compound & system & theory & remark & energy of the 0/-2 transition level relative to the valence-band edge of Si0.5Ge0.5 [eV] & depth of the (0/-2) level below the Si0.5Ge0.5 conduction band minimum [eV] & (0/-2) charge transition level above the VBM of amorphous SiO2 [eV] & energy from the 0/-2 transition level up to the amorphous SiO2 CBM [eV] & energy of the -1/-2 transition level relative to the valence-band edge of Si0.5Ge0.5 [eV] & depth of the (-1/-2) level below the Si0.5Ge0.5 conduction band minimum [eV] \\
\hline
interstitial O near SiO2 on Si-strained Si0.5Ge0.5(001) & 2.4 Å into the amorphous SiO2 from interface 1, bonded to 2 Si at charge 0, bonded to 2 Si at charge -2 & hybrid DFT (HSE06) & one site in one model; one charge is only metastable; includes a wider rearrangement of the stack; the defect moves or rebonds away from this site; not converged with the cell's size; its depth differs with its charge; this method missed its lab check & -0.73 & 1.47 & 3.62 & 3.85 & -1.37 & 2.11 \\